{"compound": "Sr2Rh3IrGa4", "space_group": "P-4m2", "system": "193Ir Mössbauer spectrum", "method": "r²SCAN", "chemical isomer shift of Ir relative to iridium metal [mm/s]": 0.01}
{"compound": "Ag3IrBr2F6", "space_group": "C2/m", "system": "193Ir Mössbauer effect", "method": "r²SCAN", "chemical isomer shift of Ir relative to iridium metal [mm/s]": -1.00}
{"compound": "SrPtIrO6", "space_group": "P312", "system": "193Ir Mössbauer effect", "method": "r²SCAN", "chemical isomer shift of Ir relative to iridium metal [mm/s]": 0.62}
{"compound": "BaIrSn3", "space_group": "I4mm", "system": "193Ir Mössbauer spectrum", "method": "r²SCAN", "chemical isomer shift of Ir relative to iridium metal [mm/s]": -0.42}